Q: What does SevenNet-0+D3(BJ) (machine-learned potential) give for BaSeSO6 [R3]?
A: The bulk modulus is 11 GPa.

Q: What does PET-OMat-S (machine-learned potential) give for Au4Si [I-42m]?
A: The mean atomic volume is 18.5 Å³ per atom.

Task: estimate the MACE-MPA-0 (machine-learned potential) result for AuZn₅ [P6̄2m] (biaxial ε∥ = -1%, (0001) plane).
Answer: mean atomic volume 15.1 Å³ per atom

Q: What does PBEsol+DMFT give for AlC₂Hf₄Ti [P6̄m2]?
A: The theoretical band gap is 0.00 eV.

Q: What does DFT (LDA) give for half-Heusler BiRhTi?
A: The mean atomic volume is 19.4 Å³ per atom.

Q: What does MACE-MPA-0 (machine-learned potential) give for NiTa₂W [P4/mmm]?
A: The ΔHf is -0.11 eV atom⁻¹.

Task: estimate the r2SCAN+SOC result for HfZrTa2Si2 [I4mm].
Answer: mean atomic volume 17.9 Å³ per atom

Q: What does PET-OMat-S (machine-learned potential) give for Al₄As₃GaSb₂ [R3m] (remark: without LO-TO splitting)?
A: The highest-frequency Γ mode without LO–TO splitting is 362 cm^-1.